First-principles data

formula & symmetry & system & functional & remark & result \\
\hline
wurtzite GaN & P63mc & interstitial Ir, in its lowest form at each charge & hybrid DFT (HSE06) & not checked against measurements & CTL (+3/+1) referenced to the valence band edge, cell volume changed hydrostatically by -1.5% 1.235 eV; CTL (+3/+1) referenced to the valence band edge, cell volume changed hydrostatically by +1.5% 1.123 eV; defect level E(+3/+1) − E$_{v}$, (001) biaxial strain of -2% 1.069 eV; defect level E(+3/+1) − E$_{v}$, (001) biaxial strain of +2% 1.140 eV; thermodynamic transition level (+3/+1) relative to the valence band maximum, uniaxial stress along [100] giving -1% strain, energetically preferred orientation 1.122 eV; thermodynamic transition level (+3/+1) relative to the valence band maximum, uniaxial stress along [100] giving +1% strain, energetically preferred orientation 1.158 eV \\
monoclinic ZrO2 & P21/c & F on O's site next to interstitial F, in its lowest form at each charge & hybrid DFT (HSE06) & the supercell may bias an open shell's anisotropy; not checked against measurements & CTL (0/-1) referenced to the valence band edge, cell volume changed hydrostatically by -1.5% 5.206 eV; CTL (0/-1) referenced to the valence band edge, cell volume changed hydrostatically by +1.5% 5.143 eV; defect level E(0/-1) − E$_{v}$, (001) biaxial strain of -2% 5.332 eV; defect level E(0/-1) − E$_{v}$, (001) biaxial strain of +2% 5.097 eV; thermodynamic transition level ε(0/-1) relative to the valence band maximum, uniaxial stress along [100] giving -1% strain 5.208 eV; thermodynamic transition level ε(0/-1) relative to the valence band maximum, uniaxial stress along [100] giving +1% strain 5.127 eV \\